Simulation summary

r2SCAN+rVV10 predicts that a free-standing (110) film of 8 cation layers cut from polar orthorhombic (Pca21) ZrO2 (polar axis c, at +1.5% biaxial strain, bare) (remark: not checked against measurements) has a cation Bader charge averaged over cation layer 1 on both sides (layer 1 = outermost) of 2.59 e, a cation Bader charge averaged over cation layer 2 on both sides (layer 1 = outermost) of 2.67 e, a cation Bader charge averaged over cation layer 3 on both sides (layer 1 = outermost) of 2.68 e and a cation Bader charge averaged over cation layer 4 on both sides (layer 1 = outermost) of 2.68 e. r2SCAN+rVV10 gives a freestanding (100)-oriented antipolar Pbca HfO2 thin film with a thickness of 6 cation layers (indexed on a 10.0 × 5.2 × 5.0 Å cell, with 2 × (O replaced by 2 F) on each face per 26 Å² cell) (remark: not checked against measurements) a cation Bader charge averaged over cation layer 1 on both sides (layer 1 = outermost) of 2.75 e, a cation Bader charge averaged over cation layer 2 on both sides (layer 1 = outermost) of 2.67 e and a cation Bader charge averaged over cation layer 3 on both sides (layer 1 = outermost) of 2.66 e. r2SCAN+rVV10 predicts that a freestanding Hf0.5Zr0.5O2 membrane with (001) faces and 6 cation layers, derived from the tetragonal P42/nmc polymorph (indexed on a 3.6 × 3.6 × 5.2 Å cell, Hf and Zr in alternate planes, with 3 H2O taken up on each face per 26 Å² cell) (remark: not checked against measurements; the film left that phase as it relaxed, and what it became depends on the search) has a cation Bader charge averaged over cation layer 1 on both sides (layer 1 = outermost) of 2.69 e, a cation Bader charge averaged over cation layer 2 on both sides (layer 1 = outermost) of 2.67 e and a cation Bader charge averaged over cation layer 3 on both sides (layer 1 = outermost) of 2.67 e.